DFT results

* LiNaK₂O₂ (space group Ibam): r²SCAN effective mass of electrons 0.45 m₀
* HfIn₂I₂Br₄ (space group C2/m): r2SCAN+rVV10 effective mass of electrons 1.60 m₀